Compound, Space group, Theory, Result
LiFe2P3O10, P21/m, r2SCAN+U, cell volume per atom 11.1 A^3/atom
CdO6Pb2Pt, "Cmmm, no. 65", r2SCAN, EFG tensor eigenvalue V_zz for Pb 19.4 ×10²¹ V/m²; electric field gradient asymmetry η at the lead nucleus 0.12; EFG tensor eigenvalue V_zz for Cd 11.8 ×10²¹ V/m²; electric field gradient asymmetry η at the cadmium nucleus 0.04
Br5Ga2Pu, "Fmmm, no. 69", r2SCAN+rVV10, magnetization M 0.00 Bohr magnetons per atom
Cs4P3, Cmcm, HSE06, calculated smallest direct gap 1.01 eV
RbCa2IO6, Pnnm, r2SCAN shifted to the HSE06 gap, "real part of the refractive index for E ∥ a at 589 nm 1.79; n (E ∥ b, λ = 589 nm) 1.78; n_c(589 nm) 1.77"
Mo2NaO13P3, "P-1, no. 2", r2SCAN+U shifted to the HSE06 gap, static refractive index n(0) 1.80; electronic dielectric constant 3.24; index of refraction at 589 nm 1.84; optical anisotropy Δn in the long-wavelength limit 0.112; birefringence at 589 nm 0.122; Abbe value 25
Zr3NiRhAuAl3, P-6, r2SCAN, ρλ product along the least favorable axis 364 ×10⁻¹⁶ Ω m²
AlB3Ba3O9, "R-3, no. 148", r2SCAN, Ba 5p PDOS per atom integrated over occupied states 5.9; Ba 5p-band center vs. VBM (occupied states) -10.58 eV; Al 3p PDOS per atom integrated over occupied states 0.7; Al 3p-band center vs. VBM (occupied states) -4.74 eV; B 2p PDOS per atom integrated over occupied states 1.1; B 2p-band center vs. VBM (occupied states) -4.20 eV
BiCsSe3Zn, "P2_1/m, no. 11", r2SCAN+rVV10, average Bader volume of Cs 37.6 Å^3; average Bader volume of Bi 23.5 Å^3; average Bader volume of Zn 14.3 Å^3; average Bader volume of Se 36.4 Å^3
Bi4CaMg5, "P-3m1, no. 164", HSE06, calculated smallest direct gap 0.68 eV; calculated E_gap with SO coupling 0.00 eV
YCo2Zn9, I41/amd, r2SCAN, minimum cobalt–zinc bond distance d_min 2.48 Å; minimum yttrium–zinc bond distance d_min 3.21 Å
CuH2Na5O4, "Pnma, no. 62", r2SCAN, EFG tensor eigenvalue V_zz for Cu -9.45 ×10²¹ V/m²; electric field gradient asymmetry η at the copper nucleus 0.06; Cu quadrupolar coupling magnitude 50.3 MHz; Cu NQR frequency ν_NQR (highest line) 25.1 MHz; EFG tensor eigenvalue V_zz for H 4.51 ×10²¹ V/m²; electric field gradient asymmetry η at the hydrogen nucleus 0.01
BaSr3Mg2, P4/mmm, r2SCAN, EFG tensor eigenvalue V_zz for Ba -5.20 ×10²¹ V/m²; electric field gradient asymmetry η at the barium nucleus 0.00; Ba quadrupolar coupling magnitude 29.7 MHz; Ba NQR frequency ν_NQR (highest line) 14.8 MHz; EFG tensor eigenvalue V_zz for Mg 0.22 ×10²¹ V/m²; electric field gradient asymmetry η at the magnesium nucleus 0.00
CsGeORbS2, "C2/m, no. 12", r2SCAN+rVV10, hole effective mass along the b axis 1.6 m0; m_h at 19° to the (001) plane normal 7.2 m0; m_h* (19° from a) 11 m0
ScCu12, I4/mmm, r2SCAN, Sc 3d contribution to N(E_F) in states per eV per Sc atom 1.05; Cu 3d contribution to N(E_F) in states per eV per Cu atom 0.11
Co2NiV, "P4/mmm, no. 123", r2SCAN, "optical dielectric constant (real part, 633 nm) -5.2; imaginary part of the relative permittivity at 633 nm 51"
Ag3Au4Pt, "I4/mmm, no. 139", r2SCAN, average Bader volume of Pt 17.9 Å^3; average Bader volume of Ag 15.3 Å^3; average Bader volume of Au 18.2 Å^3
LaO12Ta4, "Im-3m, no. 229", r2SCAN, "volume dependence of the magnetic moment, ∂ln m/∂ln V 0.73; B 220 GPa"
fresnoite-type O8Rb2V3, -, r2SCAN+U, rigidity modulus 21.4 GPa; Young's modulus E 54.9 GPa; Poisson's ratio ν 0.28; volumetric mass density 3.38 g cm⁻³; B 31.2 GPa; universal anisotropy factor A_U 2.3
Fr2I6TlY, "Fm-3m, no. 225", r2SCAN+rVV10, cell volume per atom 49.7 A^3/atom
MgZnSe2, Cm, r2SCAN+rVV10, average Bader charge of Mg 1.65 e; average Bader charge of Zn 0.84 e; average Bader charge of Se -1.24 e
O4PRbSn, "P2_1/m, no. 11", r2SCAN shifted to the HSE06 gap, static refractive index n(0) 1.68; electronic dielectric constant 2.82; index of refraction at 589 nm 1.71; optical anisotropy Δn in the long-wavelength limit 0.041; birefringence at 589 nm 0.054; Abbe value 28
Pt2AgB2, I4/mmm, r2SCAN, cell volume per atom 12.8 A^3/atom
C10H16Cl2N2O4, "P2_1/c, no. 14", r2SCAN+rVV10, n-type DOS effective mass 24 m0; effective density of states for electrons at T = 300 K 3e+21 per cm³; energy distance from the lowest conduction band to the next 0.00 eV; effective hole mass 9.2 m0; hole density-of-states effective mass 8.3 m0; effective DOS N_v (T = 300 K) 6e+20 per cm³